We ran PBEsol+D3 on a free-standing 2D crystal of alpha-MgCl2 (space group R-3m, rhombohedral) (1 layer) and found that its theoretical electronic band gap is 6.1 eV. When bulk MgCl2 (R-3m) is measured, the band gap is 9.2 eV.
When tetragonal intermetallic Ag3Cu7 (space group P4mm, tetragonal) is calculated with PBEsol (remark: without LO-TO splitting), the maximum zone-center phonon frequency (no LO-TO splitting) is 251 cm-1.
We ran GW (G0W0@r2SCAN) on orthorhombic TaVO5 (tantalum vanadium oxide) (space group Pmc2_1, orthorhombic) and found that its theoretical largest energy gap near the Fermi level is 3.049 eV and its theoretical HOMO-LUMO gap is 3.049 eV.
We ran HSE06 on a free-standing 2D crystal of monoclinic V2MnBr6 (vanadium manganese bromide) (space group C2/m, monoclinic) (2 layers) (remark: not the ground state) and found that its theoretical electronic band gap is 3.5 eV.
We ran HSE06 on the (001) surface of Ag2SeO4 (space group Fddd) (15.7 Å film) and found that its E_vac − E_CBM is 4.9 eV.
We ran HSE06 on the (010) face of monoclinic Ba2ThCu2S5 (barium thorium copper sulfide) (space group C2/m, monoclinic) (4.1 Å film) and found that its surface formation energy is 0.6 J/m2.
We ran PBEsol on rhombohedral HfNb2MoO6 (hafnium niobium molybdenum oxide) (space group R3, rhombohedral) and found that its heat of formation is -2.3 eV per atom.
We ran r2SCAN+SOC on the (010) surface of Y6RuRh5 (space group Cmmm) (14.3 Å film) and found that its D(E) averaged from about 0.2 eV below to about 0.2 eV above EF is 0.556 states/eV per atom.
When orthorhombic MgVO3 (magnesium vanadium oxide) (space group Cmcm, orthorhombic) is calculated with PBE0-1/3, the theoretical HOMO-LUMO gap is 6.073 eV and the largest atomic spin magnetic moment is 0.802 μ_B.
When a sheet of Hf2TiSe4Te2 (space group C2/m) (2 layers) is calculated with HISS (remark: doubtful), the theoretical electronic band gap is 0.2 eV.
We ran PBEsol on arsenic replacing phosphorus (next to 3 Mn and 6 Rh) in hexagonal MnRhP (manganese rhodium phosphide) (space group P-62m, hexagonal) (1 in 9) and found that its energy of substitution is 1.1 eV.
When strontium replacing sodium (site 1 of 2) in monoclinic Na2MnSiO4 (space group Pc, monoclinic) (1 in 8) is calculated with r2SCAN (remark: doubtful: the moment doesn't fit the electron count, so bands are partly filled on this k-mesh), the theoretical largest energy gap near the Fermi level is 1.960 eV and the theoretical HOMO-LUMO gap is 0.000 eV.
We ran r2SCAN on RaCdSbF (space group P4/nmm) and found that its lattice parameter a is 4.689 angstrom and its cell parameter along the c axis is 10.02 angstrom.
We ran HISS on the (110) face of cubic YFeF6 (yttrium iron fluoride) (space group Fm-3m, cubic) (8.7 Å film) (remark: doubtful: it includes the strain energy of another functional's geometry) and found that its surface formation energy is 1.3 J/m2.
When barium replacing potassium (12-fold site) in glaserite-type K3ScV2O8 (16.7% Ba) is calculated with r2SCAN, the lattice parameter a is 5.732 angstrom, the cell parameter along the c axis is 7.391 angstrom, the avg. dopant–NN distance (12 neighbors) is 3.095 angstrom and the change in average atomic volume is -1.202 %.
We ran rVV10 on half-Heusler TiNiGe (space group F-43m, cubic) and found that its theoretical electronic band gap is 0.7 eV.
When triclinic Ca3SiO4Br2(010) (space group P-1, triclinic) (14.6 Å film) is calculated with r2SCAN, the mean nearest-neighbour distance is 2.091 angstrom, the extent of the slab's atomic coordinates along the surface normal is 14.08 angstrom and the minimum atomic pair distance r_min is 1.611 angstrom.
We ran PBEsol on a (110) slab of intermetallic Ba3Ag5 (about 9 Å thick, with Ca for the outermost Ba) and found that its electron work function is 3.0 eV.
We ran PBEsol on monoclinic K2PdZn2Cl8 (potassium palladium zinc chloride) (space group C2/m, monoclinic) and found that its heat of formation is -1.3 eV per atom.
We ran r2SCAN on the (001) surface of Y2Sb (space group P4/nmm) (8.4 Å film) and found that its mean nearest-neighbour distance is 3.180 angstrom, its extent of the slab's atomic coordinates along the surface normal is 5.558 angstrom and its minimum atomic pair distance r_min is 3.170 angstrom.
When the (010) face of orthorhombic BeZnTe2 (beryllium zinc telluride) (space group Pmc2_1, orthorhombic) (7.1 Å film) is calculated with r2SCAN+rVV10, the ionization potential is 5.4 eV.
We ran LDA on a free-standing 2D crystal of trigonal NbCoTe2 (niobium cobalt telluride) (space group P3m1, trigonal) (1 layer) (remark: doubtful) and found that its E_vac − E_CBM is 4.7 eV.
When manganese replacing iron in hexagonal intermetallic Ti2FeAl3 (space group P6_3/mmc, hexagonal) (25% Mn) is calculated with PBEsol (remark: doubtful: the cells may be in different spin or electronic states, so their differences needn't come from the stated change), the spin polarization P close to the Fermi level is 1.41 %, the total magnetization of the cell is 0.948 μ_B and the largest atomic spin magnetic moment is 1.325 μ_B.
When orthorhombic intermetallic Ca2Ni(001) (space group Cmcm, orthorhombic) (9.9 Å film) is calculated with HSE06 (remark: doubtful: it includes the strain energy of another functional's geometry), the surface formation energy is 0.6 J/m2.
When tetragonal intermetallic V3Mo2Ru(101) (space group P4/mmm, tetragonal) (11.4 Å film) is calculated with r2SCAN, the theoretical electronic band gap is 0.0 eV.
When lead replacing niobium (5-fold site) in tetragonal Ba2Nb5O9 (barium niobium oxide) (space group P4/mmm, tetragonal) (1 in 10) is calculated with TASK, the D(E) averaged from about 0.4 eV below to about 0.4 eV above EF is 0.185 states/eV per atom.
When tetragonal intermetallic Mg5Rh4Pd(110) (space group P4/mmm, tetragonal) (6.6 Å film) is calculated with r2SCAN, the electron work function is 4.4 eV.
We ran r2SCAN on the neutral helium interstitial in monoclinic intermetallic BaAu12 (space group C2/m, monoclinic) (26-atom cell, Au-rich) (remark: doubtful: it includes the strain energy of another functional's geometry) and found that its E_f is 2.0 eV.
When the (100) face of tetragonal CeRu2P2 (cerium ruthenium phosphide) (space group I4/mmm, tetragonal) (4.0 Å film) is calculated with r2SCAN, the D(E) averaged from about 0.2 eV below to about 0.2 eV above EF is 0.859 states/eV per atom.
We ran r2SCAN+rVV10 on chlorine replacing selenium (site 2 of 9) in a sheet of HfSn4SSe9 (1 in 18) and found that its energy of substitution is -1.2 eV.
When cubic intermetallic MgTaRu2(110) (space group Fm-3m, cubic) (4.4 Å film) is calculated with r2SCAN, the D(E) averaged from about 0.2 eV below to about 0.2 eV above EF is 1.270 states/eV per atom.
We ran vdW-DF-cx on rhodium replacing magnesium (4-fold site) in trigonal Mg3Nb6O11 (magnesium niobium oxide) (space group P-3m1, trigonal) (1 in 6) (remark: doubtful: it includes the strain energy of another functional's geometry) and found that its energy of substitution is 6.7 eV.